DFT results

At the r2SCAN+rVV10 level, polar orthorhombic (Pca21) HfO2 with Nd on 12.5% of the cation sites and compensating vacancies on 3.12% of the O sites (stress-free, one quasi-random Hf28Nd4O62 cell, uniform polarization reversal with oxygen crossing the cation planes, through Pbcm) (remark: not checked against measurements; the polar phase is strongly distorted; includes an atom's hop to another site) shows a ferroelectric switching energy barrier of 186.8 meV per formula unit, an end-point energy difference of the switching path (final minus initial) at fixed dopant arrangement of 26.2 meV per formula unit and a c-axis spontaneous polarization, half the polarization change on switching of 74.9 μC/cm2.
At the r2SCAN level, Sc-doped wurtzite GaN with Sc on 50% of cation sites (biaxially strained (+1%) (0001) film, single Ga₂₄Sc₂₄N₄₈ SQS, coherent polarization reversal through the layered hexagonal phase) (remark: not checked against measurements) shows a ferroelectric switching energy barrier of 142.0 meV per formula unit and an end-point energy difference of the switching path (final minus initial) at fixed dopant arrangement of 2.0 meV per formula unit.
According to LDA, La-doped wurtzite AlN with La on 16.7% of cation sites (biaxially strained (+3%) (0001) film, single Al₄₀La₈N₄₈ SQS, coherent polarization reversal through the layered hexagonal phase) (remark: not checked against measurements) has a ferroelectric switching energy barrier of 273.5 meV per formula unit, an end-point energy difference of the switching path (final minus initial) at fixed dopant arrangement of 9.0 meV per formula unit and a c-axis spontaneous polarization, half the polarization change on switching of 109.2 μC/cm2.
At the r2SCAN level, yttrium-doped Hf₀.₅Zr₀.₅O₂ in the polar Pca2_1 phase, Y on 6.25% of cation sites with compensating V_O on 1.56% of O sites ((001) film, biaxial strain ε = 0%, one Hf₁₅Zr₁₅Y₂O₆₃ quasirandom cell, lowest-lying unconstrained +P to −P path found, 32 f.u.) (remark: not checked against measurements; the path passes a structure below both polar states) shows a ferroelectric switching energy barrier of 33.5 meV per formula unit.
At the r2SCAN+rVV10 level, wurtzite AlN with Zn on 18.8% of the cation sites and compensating vacancies on 6.25% of the N sites (stress-free, one quasi-random Al39Zn9N45 cell, uniform polarization reversal through the layered hexagonal structure) (remark: not checked against measurements) shows a ferroelectric switching energy barrier of 174.7 meV per formula unit and an end-point energy difference of the switching path (final minus initial) at fixed dopant arrangement of 20.2 meV per formula unit.
At the r2SCAN level, gadolinium-doped HfO₂ in the polar Pca2_1 phase, Gd on 12.5% of cation sites with compensating V_O on 3.12% of O sites (no applied stress, one quasirandom Hf₂₈Gd₄O₆₂ supercell, single-domain homogeneous reversal, Pbcm-mediated, O crossing from one side of the cation planes to the other) (remark: not checked against measurements) shows a ferroelectric switching energy barrier of 187.2 meV per formula unit, an end-point energy difference of the switching path (final minus initial) at fixed dopant arrangement of 26.9 meV per formula unit and a c-axis spontaneous polarization, half the polarization change on switching of 69.9 μC/cm2.
According to LDA, La-doped wurtzite Al₀.₇₅Sc₀.₂₅N with La on 16.7% of cation sites (biaxially strained (+3%) (0001) film, single Al₂₈Sc₁₂La₈N₄₈ SQS, coherent polarization reversal through the layered hexagonal phase) (remark: not checked against measurements) has a ferroelectric switching energy barrier of 147.5 meV per formula unit, an end-point energy difference of the switching path (final minus initial) at fixed dopant arrangement of 3.2 meV per formula unit and a c-axis spontaneous polarization, half the polarization change on switching of 84.8 μC/cm2.
At the PBEsol level, B-doped wurtzite AlN with B on 6.25% of cation sites (zero stress, one Al₄₅B₃N₄₈ SQS supercell, coherent switching path through the planar layered-hexagonal structure) (remark: not checked against measurements) shows a ferroelectric switching energy barrier of 235.6 meV per formula unit and an end-point energy difference of the switching path (final minus initial) at fixed dopant arrangement of 0.0 meV per formula unit.
According to r2SCAN+rVV10, gallium-doped Hf₀.₅Zr₀.₅O₂ in the polar Pca2_1 phase, Ga on 6.25% of cation sites with compensating V_O on 1.56% of O sites (uniform switching through the tetragonal structure, (001) film, ε_biax = +2%, one quasirandom Hf₁₅Zr₁₅Ga₂O₆₃ cell) (remark: not checked against measurements; the tetragonal structure is distorted) has a ferroelectric switching energy barrier of 32.2 meV per formula unit, an end-point energy difference of the switching path (final minus initial) at fixed dopant arrangement of 28.9 meV per formula unit and a c-axis spontaneous polarization, half the polarization change on switching of 36.6 μC/cm2.
At the r2SCAN level, boron-doped Hf₀.₅Zr₀.₅O₂ in the polar Pca2_1 phase, B on 6.25% of cation sites with compensating V_O on 1.56% of O sites (no applied stress, one quasirandom Hf₁₅Zr₁₅B₂O₆₃ supercell, single-domain homogeneous reversal by way of the T phase (P4_2/nmc)) (remark: not checked against measurements; the tetragonal structure is distorted) shows a ferroelectric switching energy barrier of 91.0 meV per formula unit, an end-point energy difference of the switching path (final minus initial) at fixed dopant arrangement of 13.1 meV per formula unit and a c-axis spontaneous polarization, half the polarization change on switching of 44.3 μC/cm2.
According to LDA, Pca2₁ ZrO₂ with In on 12.5% and Nb on 12.5% of the cation sites (fully relaxed at zero stress, one Zr₂₄In₄Nb₄O₆₄ special quasirandom structure, uniform switching path that exchanges the polar and spacer layers) (remark: not checked against measurements) has a ferroelectric switching energy barrier of 38.6 meV per formula unit, an end-point energy difference of the switching path (final minus initial) at fixed dopant arrangement of 0.6 meV per formula unit and a c-axis spontaneous polarization, half the polarization change on switching of 56.5 μC/cm2.
At the r2SCAN level, B-doped wurtzite GaN with B on 16.7% of cation sites (biaxially strained (-3%) (0001) film, single Ga₄₀B₈N₄₈ SQS, coherent polarization reversal through the layered hexagonal phase) (remark: not checked against measurements) shows a ferroelectric switching energy barrier of 429.6 meV per formula unit and an end-point energy difference of the switching path (final minus initial) at fixed dopant arrangement of 5.2 meV per formula unit.
At the r2SCAN level, Si-doped polar orthorhombic (Pca2_1) ZrO₂ with Si on 3.12% of the cation sites and uncompensated vacancies on 1.56% of the O sites (no applied stress, one quasirandom Zr₃₁SiO₆₃ supercell, single-domain homogeneous reversal by way of the T phase (P4_2/nmc)) (remark: not checked against measurements) shows a ferroelectric switching energy barrier of 19.6 meV per formula unit, an end-point energy difference of the switching path (final minus initial) at fixed dopant arrangement of 12.3 meV per formula unit and a c-axis spontaneous polarization, half the polarization change on switching of 47.3 μC/cm2.
At the HSE06 on r2SCAN+rVV10 geometries level, polar orthorhombic (Pca21) ZrO2 with Sr on 3.12% of the cation sites and compensating vacancies on 1.56% of the O sites ((001) film at -2% biaxial strain, one quasi-random Zr31SrO63 cell, lowest unconstrained path found for polarization reversal in 32 formula units) (remark: not checked against measurements; the path passes a structure below both polar states) shows a ferroelectric switching energy barrier of 28.9 meV per formula unit.
At the PBEsol level, calcium-doped HfO₂ in the polar Pca2_1 phase, Ca on 3.12% of cation sites with compensating V_O on 1.56% of O sites ((001) film, biaxial strain ε = -3%, one Hf₃₁CaO₆₃ quasirandom cell, lowest-lying unconstrained +P to −P path found, 32 f.u.) (remark: not checked against measurements; the path passes a structure below both polar states) shows a ferroelectric switching energy barrier of 24.7 meV per formula unit.
At the LDA level, scandium-doped Hf₀.₅Zr₀.₅O₂ in the polar Pca2_1 phase, Sc on 6.25% of cation sites with compensating V_O on 1.56% of O sites ((111) thin film, in-plane biaxial strain +2%, one Hf₁₅Zr₁₅Sc₂O₆₃ quasirandom supercell, homogeneous ferroelectric switching along the Pbcm path in which O²⁻ penetrates the cation planes) (remark: not checked against measurements) shows a ferroelectric switching energy barrier of 161.2 meV per formula unit, an end-point energy difference of the switching path (final minus initial) at fixed dopant arrangement of -4.1 meV per formula unit and a c-axis spontaneous polarization, half the polarization change on switching of 69.3 μC/cm2.
At the HSE06 on r2SCAN+rVV10 geometries level, polar orthorhombic (Pca21) ZrO2 with Sb on 6.25% of the cation sites and compensating vacancies on 1.56% of the O sites (stress-free, one quasi-random Zr30Sb2O63 cell, uniform polarization reversal through the tetragonal structure) (remark: not checked against measurements) shows a ferroelectric switching energy barrier of 38.2 meV per formula unit.
According to HSE06 on r2SCAN+rVV10 geometries, calcium-doped Hf₀.₅Zr₀.₅O₂ in the polar Pca2_1 phase, Ca on 3.12% of cation sites with compensating V_O on 1.56% of O sites (uniform switching through the tetragonal structure, (111) film, ε_biax = 0%, one quasirandom Zr₁₆Hf₁₅CaO₆₃ cell) (remark: not checked against measurements) has a ferroelectric switching energy barrier of 47.5 meV per formula unit.
At the r2SCAN+rVV10 level, Pca2₁ ZrO₂ with Lu on 6.25% and Nb on 6.25% of the cation sites (fully relaxed at zero stress, one Zr₂₈Lu₂Nb₂O₆₄ special quasirandom structure, uniform switching path that exchanges the polar and spacer layers) (remark: not checked against measurements; the band's highest image may be no saddle; another path to the same state is lower) shows a ferroelectric switching energy barrier of 99.1 meV per formula unit.
According to r2SCAN+rVV10, aluminum-doped HfO₂ in the polar Pca2_1 phase, Al on 18.8% of cation sites with compensating V_O on 4.69% of O sites (no applied stress, one quasirandom Hf₂₆Al₆O₆₁ supercell, single-domain homogeneous reversal, Pbcm-mediated, O crossing from one side of the cation planes to the other) (remark: not checked against measurements; the polar phase is strongly distorted) has a ferroelectric switching energy barrier of 159.0 meV per formula unit, an end-point energy difference of the switching path (final minus initial) at fixed dopant arrangement of -16.1 meV per formula unit and a c-axis spontaneous polarization, half the polarization change on switching of 85.3 μC/cm2.
According to PBEsol, In-doped wurtzite GaN with In on 50% of cation sites (zero stress, one Ga₂₄In₂₄N₄₈ SQS supercell, coherent switching path through the planar layered-hexagonal structure) (remark: not checked against measurements) has a ferroelectric switching energy barrier of 364.4 meV per formula unit, an end-point energy difference of the switching path (final minus initial) at fixed dopant arrangement of 0.6 meV per formula unit and a c-axis spontaneous polarization, half the polarization change on switching of 118.9 μC/cm2.
At the PBEsol level, Pca2₁ HfO₂ with Lu on 12.5% and Ta on 12.5% of the cation sites (stress-free, single Hf₂₄Lu₄Ta₄O₆₄ special quasirandom structure, lowest-barrier path found without constraints for polarization reversal in 32 formula units) (remark: not checked against measurements) shows a ferroelectric switching energy barrier of 50.9 meV per formula unit.
According to r2SCAN+rVV10, B-doped wurtzite AlN (25% of cations replaced), dopants in full columns along [0001] (zero stress, Al₃₆B₁₂N₄₈ supercell, lowest-energy unconstrained polarization switching path found for 48 formula units) (remark: not checked against measurements) has a ferroelectric switching energy barrier of 86.9 meV per formula unit.
At the r2SCAN level, polar orthorhombic (Pca21) ZrO2 with Sc on 3.12% of the cation sites and Ta on 3.12% of the cation sites (stress-free, one quasi-random Zr30ScTaO64 cell, uniform polarization reversal through the tetragonal structure) (remark: not checked against measurements) shows a ferroelectric switching energy barrier of 41.4 meV per formula unit, an end-point energy difference of the switching path (final minus initial) at fixed dopant arrangement of -0.3 meV per formula unit and a c-axis spontaneous polarization, half the polarization change on switching of 51.6 μC/cm2.